First-principles data

When Hf on HfO2 is measured, the Schottky barrier for electrons is 2.15 eV (passive film grown on the metal, in electrolyte, internal photoemission).
Q: What does r2SCAN+rVV10 with HSE06 band edges give for a film of Hf (0001) on HfO2 (110) (polar orthorhombic hafnia structure)?
A: The n-type Schottky barrier height is 1.44 eV.

Q: What does r2SCAN+rVV10 with HSE06 band edges give for the tetragonal MoB (001)/orthorhombic Sr3GeO (010) interface (remark: this method failed a lab check: a barrier's change between two metals on one substrate)?
A: The n-type Schottky barrier height is 1.01 eV and the p-type Schottky barrier height is -0.353 eV.

Q: What does r2SCAN+rVV10 with HSE06 band edges give for the α-Al (100)/rhombohedral Ca2AsI (10-14) interface (remark: this method failed a lab check: a barrier's change between two metals on one substrate)?
A: The n-type Schottky barrier height is 0.791 eV and the p-type Schottky barrier height is 1.31 eV.

Q: What does r2SCAN+rVV10 with HSE06 band edges give for I4/mmm TiH2(112) on Pnma YF3(010) (remark: this method failed a lab check: a barrier's change between two metals on one substrate)?
A: The n-type Schottky barrier height is 1.72 eV and the p-type Schottky barrier height is 8.59 eV.